First-principles data

r2SCAN gives CaLaPt2Si2 (P-3m1) a modulus of the lanthanum nuclear quadrupole coupling e²Qq/h of 49.3 MHz, a highest NQR transition frequency for La of 10.6 MHz, a principal EFG component Vzz at the Si site of 2.46 ×10²¹ V/m² and a quadrupole asymmetry parameter for silicon of 0.00. r2SCAN predicts that BiCoS (P213) has a modulus of the cobalt nuclear quadrupole coupling e²Qq/h of 16.7 MHz, a highest NQR transition frequency for Co of 3.59 MHz, a principal EFG component Vzz at the S site of 1.11 ×10²¹ V/m², a quadrupole asymmetry parameter for sulfur of 0.00, a modulus of the sulfur nuclear quadrupole coupling e²Qq/h of 1.86 MHz and a highest NQR transition frequency for S of 0.928 MHz. r2SCAN gives La2Sc4Sn3O2 (I4/mmm) a modulus of the scandium nuclear quadrupole coupling e²Qq/h of 10.9 MHz, a highest NQR transition frequency for Sc of 2.31 MHz, a principal EFG component Vzz at the O site of -1.21 ×10²¹ V/m², a quadrupole asymmetry parameter for oxygen of 0.00, a modulus of the oxygen nuclear quadrupole coupling e²Qq/h of 0.749 MHz and a highest NQR transition frequency for O of 0.225 MHz. r2SCAN gives intermetallic Sc4PdCuGa2 (R-3m) a modulus of the copper nuclear quadrupole coupling e²Qq/h of 1.07 MHz, a highest NQR transition frequency for Cu of 0.534 MHz, a principal EFG component Vzz at the Ga site of 0.05 ×10²¹ V/m², a quadrupole asymmetry parameter for gallium of 0.00, a modulus of the gallium nuclear quadrupole coupling e²Qq/h of 0.208 MHz and a highest NQR transition frequency for Ga of 0.104 MHz. r2SCAN predicts that intermetallic CaGa2Bi (P4/mmm) has a modulus of the gallium nuclear quadrupole coupling e²Qq/h of 14.5 MHz, a highest NQR transition frequency for Ga of 7.94 MHz, a principal EFG component Vzz at the Bi site of 47.2 ×10²¹ V/m², a quadrupole asymmetry parameter for bismuth of 0.00, a modulus of the bismuth nuclear quadrupole coupling e²Qq/h of 482 MHz and a highest NQR transition frequency for Bi of 80.3 MHz. r2SCAN gives RbNH2SO3 (Pbca) a modulus of the nitrogen nuclear quadrupole coupling e²Qq/h of 4.24 MHz, a highest NQR transition frequency for N of 3.61 MHz, a principal EFG component Vzz at the S site of 2.53 ×10²¹ V/m², a quadrupole asymmetry parameter for sulfur of 0.29, a modulus of the sulfur nuclear quadrupole coupling e²Qq/h of 4.25 MHz and a highest NQR transition frequency for S of 2.15 MHz. r2SCAN gives intermetallic SrPdAl6 (P4/mmm) a modulus of the palladium nuclear quadrupole coupling e²Qq/h of 40.6 MHz and a highest NQR transition frequency for Pd of 12.2 MHz. r2SCAN predicts that sodium calcium beryllium fluoride (NaCaBeF5) (C2/c) has a modulus of the calcium nuclear quadrupole coupling e²Qq/h of 3.86 MHz, a highest NQR transition frequency for Ca of 0.819 MHz, a principal EFG component Vzz at the Be site of -0.053 ×10²¹ V/m², a quadrupole asymmetry parameter for beryllium of 0.70, a modulus of the beryllium nuclear quadrupole coupling e²Qq/h of 0.068 MHz and a highest NQR transition frequency for Be of 0.037 MHz. r2SCAN predicts that lithium zinc germanide (Li8Zn2Ge3) (R-3c) has a modulus of the germanium nuclear quadrupole coupling e²Qq/h of 23.5 MHz and a highest NQR transition frequency for Ge of 3.80 MHz. r2SCAN predicts that LuU4O4S5 (I4/mmm) has a modulus of the oxygen nuclear quadrupole coupling e²Qq/h of 0.455 MHz and a highest NQR transition frequency for O of 0.134 MHz. r2SCAN gives PuReB2 (Pnma) a modulus of the boron nuclear quadrupole coupling e²Qq/h of 0.396 MHz and a highest NQR transition frequency for B of 0.213 MHz. r2SCAN gives CsSb2F7 (C2/c) a modulus of the antimony nuclear quadrupole coupling e²Qq/h of 468 MHz and a highest NQR transition frequency for Sb of 140 MHz.